(100) tetragonal Ni2ErGe2 surface (I4/mmm), 4.0-Å-thick slab; DFT (PBEsol); max. atomic spin moment m_s: 2.458 Bohr magnetons